According to r2SCAN, BAs (F-43m) with 3.12% of the As atoms replaced by Se (1.1×10²¹ cm⁻³) (periodic dopants in charge state q = 0, undoped lattice parameters from r2SCAN, w/o SOC) (remark: not checked against measurements) has a shift of the valence band edge on doping (aligned at the host's cores) of -0.075 eV, a spectral weight kept by the valence band edge of 99 %, a share of the valence band edge on Se of 1.3 %, a shift of the conduction band edge on doping (aligned at the host's cores) of -0.097 eV, a spectral weight kept by the conduction band edge of 97 % and a share of the conduction band edge on Se of 4.6 %.

At the LAK on r2SCAN geometries level, the F-43m InAs host with titanium incorporated at 3.12% of the indium lattice positions (5.6×10²⁰ cm⁻³) (q = 0 dopants in a periodic supercell, undoped-host r2SCAN+rVV10 lattice parameters, -42m site symmetry, scalar-relativistic) (remark: not checked against measurements; another form is close in energy, and other methods may prefer it) shows a shift of the valence band edge on doping (aligned at the host's cores) of -0.089 eV, a spectral weight kept by the valence band edge of 90 %, a share of the valence band edge on Ti of 3.6 %, a spin splitting of the valence band edge (minority minus majority) of 0.011 eV, a shift of the conduction band edge on doping (aligned at the host's cores) of 0.085 eV and a spectral weight kept by the conduction band edge of 96 %.